Computed values

Crystal & Case & Theory & Remark & Hf–O separation at the saddle point for the bond that breaks [angstrom] & TS imaginary frequency (lower bound) [cm-1] \\
\hline
distorted cubic TaN(100), bare & reaction Hf(OiPr)4 → Hf(OiPr)3* + OiPr* (Hf(OiPr)4 = tetraisopropoxohafnium), 1.54 nm² cell & r²SCAN+rVV10 & a structure isn't fully relaxed; the ideal slab's distortion is peculiar to this cell & 3.32 & 61 \\